First-principles data

r²SCAN+D3(BJ)-ATM+SOC predicts that Ag3LiCs2Cl4I2 (No. 1) (remark: doubtful: it includes the strain energy of another functional's geometry) has an energy of mixing from CsLi2Cl2I and CsAg2Cl2I in the P21/m structure of 7.046 meV/atom.
SevenNet-0 (machine-learned potential) predicts that Zr2CO (No. 166) (-0.5% uniaxial strain along [0001]) has an energy relative to the unstrained cell of 0.186 meV/atom and a uniaxial stress, positive in tension of -0.910 GPa.
optB88-vdW predicts that AgPdY2 (No. 123) (+1% biaxial strain in the (110) plane) has a volume of 23 Å³ per atom.
rVV10 gives BiInSb2S6 (R3m) a theoretical smallest direct gap of 0.506 eV.